Sc2Ni3Zn (P6_3/mmc, No. 194) by r2SCAN meta-GGA → states at the Fermi level 0.60 per eV per atom
MgZrNi4 (F-43m) by r2SCAN meta-GGA (remark: metallic, and in good metals electrons carry most of the heat) → electronic thermal conductivity by Wiedemann Franz at 300 K 31 W/(m K), bulk over shear modulus 2.15, longitudinal sound speed 6.04 km/s, transverse sound speed 3.24 km/s, mean sound speed 3.62 km/s, Debye temperature 457 K, minimum lattice thermal conductivity 1.3 W/(m K)
Hf3InC2 (P6_3/mmc, No. 194) by r2SCAN meta-GGA → electrons per atom (filled shells, Hf 5d) 2.9, electrons per atom (filled shells, In 5s) 1.1, band centre from the Fermi level (filled shells, In 5s) -5.42 eV, electrons per atom (filled shells, In 5p) 2.3, band centre from the Fermi level (filled shells, In 5p) -2.55 eV, electrons per atom (filled shells, C 2p) 3.3
ScZr2 (C2/c, No. 15) by r2SCAN meta-GGA → electrons per atom (filled shells, Sc 3d) 1.8, band centre from the Fermi level (filled shells, Sc 3d) -1.10 eV, electrons per atom (filled shells, Zr 4d) 3.2, band centre from the Fermi level (filled shells, Zr 4d) -1.23 eV
Eu3PbN (Pm-3m) by r²SCAN+rVV10 → states at the Fermi level 1.89 per eV per atom
CaMn2C2 (I4/mmm, No. 139) by r2SCAN meta-GGA → absorption of a small sphere in water (400 to 700 nm) 19 μm²/μm³, absorption of a small sphere in water (700 to 1350 nm) 8.7 μm²/μm³
Fe4AlGe (C2/m, No. 12) by r2SCAN meta-GGA (remark: metallic, and in good metals electrons carry most of the heat) → bulk over shear modulus 2.14, longitudinal sound speed 5.84 km/s, transverse sound speed 3.14 km/s, mean sound speed 3.50 km/s, Debye temperature 450 K, minimum lattice thermal conductivity 1.3 W/(m K)
Th2OsInPb (P21/m) by r2SCAN meta-GGA → nearest neighbours (Os–In) 2.82 Å, nearest neighbours (Th–Os) 2.82 Å, nearest neighbours (In–Pb) 3.17 Å
VMoGaC (P6_3mc, No. 186) by r2SCAN meta-GGA → quadrupole coupling size (Mo) 0.842 MHz, highest NQR line (Mo) 0.253 MHz, field gradient Vzz (Ga) -12.6 ×10²¹ V/m², field gradient's asymmetry (Ga) 0.00, quadrupole coupling size (Ga) 52.2 MHz, highest NQR line (Ga) 26.1 MHz
stannite-type Cu2ZnSiTe4 by r²SCAN+rVV10 → electron mass (in the ab plane) 0.21 m_e, electron mass (along c) 0.28 m_e
K5CdF8 (I-4) by HSE06 hybrid DFT → calculated gap of one spin 7.32 eV
LaRuB4 (Pbam, No. 55) by r2SCAN meta-GGA → electrons per atom (filled shells, B 2p) 2.4, band centre from the Fermi level (filled shells, B 2p) -4.31 eV